Calculated properties

According to HSE, hydrogen at an interstitial site next to a beryllium dopant on a silicon site in 4H-SiC (lowest formation energy configuration for each q) (remark: not checked against measurements) has a ΔV$_{rel}$ (q = -1, E$_{F}$ = E$_{V}$) of 2.8 Å3, a relaxation volume for q = -1, E$_{F}$ at the CBM of 2.4 Å3, a rate of change of the formation energy with equibiaxial tensile strain in (001), charge -1, Fermi level at the top of the valence band of 39 meV/% and a linear coefficient of E$_{f}$(ε) for uniaxial stress in the [100] direction, ε > 0 in tension, charge state -1, ε$_{F}$ at the VBM of 16 meV/%.
According to r²SCAN, a calcium dopant on an aluminum site next to a carbon dopant on an oxygen site in α-Al$_{2}$O$_{3}$ (space group R-3c) (lowest formation energy configuration for each q) (remark: the pair may not be bound; not checked against measurements) has a ΔV$_{rel}$ (q = -2, E$_{F}$ = E$_{V}$) of 20.4 Å3 and a relaxation volume for q = -2, E$_{F}$ at the CBM of 4.5 Å3.